| crystal | space group | case | functional | remark | result |
|---|---|---|---|---|---|
| Ti₃Mn₄Cr intermetallic | Im-3m, cubic | - | DFT (LDA) | doubtful: it includes the strain energy of another functional's geometry | ΔEf -0.25 eV atom⁻¹ |
| ScV₃B₈ (scandium vanadium boride) | P6/mmm, hexagonal | neutral missing Sc atom (Va_Sc), 48-atom cell, from the pure elements | hybrid DFT (HSE06) | doubtful: it includes the strain energy of another functional's geometry | formation energy E_f 4.66 eV |
| PbSi2C3 | P3m1 | neutral Si vacancy (site 1 of 4), 36-atom cell | r²SCANh | doubtful | theoretical largest Eg near the Fermi energy 0.368 eV; theoretical ε(lowest unoccupied) − ε(highest occupied) 0.368 eV |
| Al₂BBiO₆ | C2, monoclinic | - | DFT (PBEsol) | - | volume per atom 12.0 Å^3/atom |